Computed values

1. SnFeBiSrO<sub>6</sub> (R3, No. 146): hybrid DFT (HSE06) (remark: not the ground state) computed E<sub>g</sub> 3.25 eV
2. TiNbMoCu (Pmmm), +0.5% biaxial strain in the (001) plane: DFT (r2SCAN) computed E<sub>g</sub> 0.00 eV
3. Mn3IrRhSe8 (Cm), at 1 GPa: HSE12s (remark: not the ground state) computed E<sub>g</sub> 0.00 eV
4. TlNiF3 (Pm-3m), on the lattice of TlPdF3: hybrid DFT (HSE06) computed E<sub>g</sub> 4.33 eV
5. Ru2Ge (P63/mmc), on the lattice of Co2Ge: DFT (PBEsol) computed E<sub>g</sub> 0.00 eV
6. Au2CuAlTe4 (Aem2), at 1.5 GPa: DFT (r2SCAN) computed E<sub>g</sub> 0.00 eV
7. Ga<sub>2</sub>In<sub>2</sub>P<sub>3</sub>As (Pm, No. 6), (001) plane strained biaxially by +1.5%, remaining dimensions unchanged: DFT-LDA (remark: doubtful: the gap is so narrow that the bands may be crossed or inverted) computed E<sub>g</sub> 0.07 eV
8. Sn<sub>3</sub>Pd<sub>2</sub> (P-3m1, No. 164): DFT-LDA computed E<sub>g</sub> 0.00 eV
9. Zn<sub>2</sub>SbTi<sub>3</sub>O<sub>8</sub> (R-3m, No. 166): hybrid DFT (HSE06) computed E<sub>g</sub> 0.00 eV
10. Ni<sub>2</sub>RuTi<sub>2</sub>Si<sub>5</sub> (P4mm, No. 99): hybrid DFT (HSE06) computed E<sub>g</sub> 0.00 eV
11. V<sub>5</sub>Si (Cmmm, No. 65), under biaxial strain of -1% in the (001) plane: DFT (r2SCAN) computed E<sub>g</sub> 0.00 eV
12. Sc6WO12 (R-3), +2% uniaxial strain along [1-100], other dimensions held: SCAN0 computed E<sub>g</sub> 5.71 eV
13. dicopper oxide (Pn-3m, No. 224), sheared by +4.5% between the [110] and [001] axes: hybrid DFT (HSE06) computed E<sub>g</sub> 1.91 eV [lab value: unstrained Cu2O (Pn-3m): band gap = 2.0 eV (bulk)]
14. Cd2Zn2SeTe3 (Pmm2): LAK computed E<sub>g</sub> 1.34 eV
15. UCo3 (R-3m), +3% biaxial strain in the (0001) plane: hybrid DFT (HSE06) computed E<sub>g</sub> 0.00 eV
16. PtVTiS<sub>6</sub> (Cm, No. 8), under biaxial strain of -2% in the (010) plane: PBEsol+DMFT computed E<sub>g</sub> 0.00 eV